Simulation summary

crystal & space group & method & formation enthalpy [eV/atom] \\
\hline
PbSnBe$_{2}$PAs$_{3}$ & P1 & DFT-HSE06 & -0.18 \\
ordered Sn$_{0.1}$Ge$_{0.3}$Si$_{0.6}$ & R3m & DFT (LDA) & 0.06 \\
BiPt$_{16}$As & C2/m & DFT-r2SCAN & 0.01 \\
HfS$_{2}$ & Pca2$_{1}$ & DFT-HSE06 & -1.59 \\